First-principles data

C (space group Fd-3m), O on C's site next to O on C's site, charge -1, spin 1/2, about Cs symmetry, nucleus: C with 3 C at 1.48 to 1.49 Å, with the most spin / HSE06 / A_iso(¹³C) 188 MHz / ¹³C anisotropic hyperfine parameter b (A∥ = a + 2b) 74.1 MHz / Voronoi atomic spin population ρ 0.631 electrons / s-projected spin magnetization within the atom's PAW sphere 0.039 electrons / p-orbital spin population in the atom's PAW sphere 0.406 electrons
3C-SiC (space group F-43m), C on Si's site next to interstitial H, 3C polytype, charge 0, spin 1/2, about C3v symmetry, nucleus: C with 1 H at 1.09 Å and 3 Si at 1.85 Å, 2.74 Å from the atom with the most spin / DD-PBE0 on HSE06 geometries / A_iso(¹³C) 42.7 MHz / ¹³C anisotropic hyperfine parameter b (A∥ = a + 2b) 4.24 MHz / Voronoi atomic spin population ρ 0.035 electrons